Calculated properties

Crystal  Symmetry  Functional  Energy of mixing ΔE_mix (reference states: In5GaP4As2 and Al5GaP4As2, both in space group Cm) [meV atom⁻¹]
Al4InGaP4As2  Cm  DFT-HSE06  5.476